DFT results

linear response in PBEsol run on Al1 Ir2 Y1 (#166) finished: electron-phonon coupling λ = 0.50
linear response in PBEsol run on Au1 La1 (#63) finished: electron-phonon coupling λ = 0.35
r2SCAN run on Al2 Ba1 Pt2 (#139) finished: density = 8.90 g/cm³, energy above competing phases = 27 meV/atom, cohesive energy = 5.11 eV/atom, states at Fermi level = 0.41 per eV per atom
phonons alone in r²SCAN, at 300 K run on Ag2 Ba1 Ge1 Sn1 (#107) finished: mean free path of electrons at 300 K in r2SCAN = 9.5 nm
HSE06 run on Ge7 Sb2 Se10 (#166) finished: theoretical band gap = 0.3 eV
r2SCAN run on Rb2MoO4 (C2/m) finished: magnetic moment = 0.0 μB per atom
HSE06 run on thallium trichlorostannate (#161) finished: theoretical band gap = 2.7 eV
r2SCAN run on Na4Cr2O8·3H2O (#43) finished: largest coupling of a longitudinal thickness vibration = 0.6 %, largest longitudinal piezoelectric strain coefficient = 3.1 pC/N, largest longitudinal piezoelectric stress coefficient = 0.14 C/m², largest transverse coefficient e31,f of a clamped film = 0.12 C/m², largest longitudinal piezoelectric voltage coefficient = 55.1 mV m/N, largest harvesting figure e31,f²/ε = 0.2 GPa
r²SCAN+rVV10 run on bismuth(III) fluoride (#148) finished: formation energy = -2.5 eV per atom; vs lab value: BiF3 (phase not stated): formation enthalpy = -900 kJ/mol (298 K)
r2SCAN run on Al6 Ti1 W1 (#123) finished: volume = 15 Å³ per atom
PBEsol run on BaPd2Al2 (P4/nmm) finished: magnetic moment = 0.0 μB per atom
r²SCAN+rVV10 run on NiAs-type baria finished: largest Brillouin figure n⁷p²/ρv = 116.7 10⁻⁹ m² s/kg, change of the mean refractive index with pressure = 5.26 10⁻³ per GPa, largest stress-optic coefficient = 14.8 per TPa, largest acousto-optic figure of merit for longitudinal sound = 3.03 10⁻¹⁵ s³/kg
r²SCAN+rVV10 run on Ga2CrS4 (C2/m) finished: density-of-states mass of the electrons = 0.58 mₑ, electron mass in the lightest direction = 0.24 mₑ, electron mass in the heaviest direction = 0.89 mₑ, electrons' distance to the next band at their edge = 0.28 eV, density-of-states mass of the holes = 5.14 mₑ, hole mass in the lightest direction = 1.62 mₑ
r²SCAN+rVV10 run on YGaI (P-3m1) finished: density = 5.52 g/cm³, cohesive energy = 4.17 eV/atom, states at Fermi level = 0.209 per eV per atom
Boltzmann equation in PET-MAD, on a structure that the potential relaxed and DFT didn't run on zirconium trisulphide (#11), temperature: 300 finished: mean lattice thermal conductivity at 300 K by the Boltzmann equation in a learned potential = 11.60 W/(m K), lattice thermal conductivity in its best direction at 300 K by the Boltzmann equation in a learned potential = 23.56 W/(m K), lattice thermal conductivity in its worst direction at 300 K by the Boltzmann equation in a learned potential = 0.73 W/(m K), ratio of the best direction's lattice thermal conductivity to the worst's at 300 K by the Boltzmann equation in a learned potential = 32.44, mean lattice thermal conductivity with one isotope of each element at 300 K by the Boltzmann equation in a learned potential = 11.80 W/(m K), mean width of the phonons, as a share of their frequency, at 300 K by the Boltzmann equation in a learned potential = 1.0 %
PBEsol run on H1 Li1 Pd2 (#139) finished: density = 8.58 g/cm³, states at Fermi level = 0.33 per eV per atom